{"compound": "rhombohedral Be2Zr2C3", "space_group": "R-3m", "method": "r²SCAN", "room-temperature resistivity [μΩ·cm]": 17.4}
{"compound": "tetragonal Rb5O", "space_group": "P4/mbm", "method": "PBEsol", "room-temperature resistivity [μΩ·cm]": 17.5}
{"compound": "hexagonal Ti2ScB6", "space_group": "P6/mmm", "method": "PBEsol", "room-temperature resistivity [μΩ·cm]": 7.2}
{"compound": "rhombohedral Au6PdBa12", "space_group": "R-3", "method": "r²SCAN", "room-temperature resistivity [μΩ·cm]": 184.9}
{"compound": "tetragonal Be3NiCo", "space_group": "I4mm", "method": "r²SCAN", "room-temperature resistivity [μΩ·cm]": 8.0}
{"compound": "rhombohedral ScV2MoC3H", "space_group": "R3m", "method": "r²SCAN", "room-temperature resistivity [μΩ·cm]": 86.4}
{"compound": "hexagonal Ti6Si2C", "space_group": "P-62m", "method": "r²SCAN", "room-temperature resistivity [μΩ·cm]": 19.2}
{"compound": "Na2BaO", "space_group": "P4/nmm", "method": "r²SCAN", "room-temperature resistivity [μΩ·cm]": 8.6}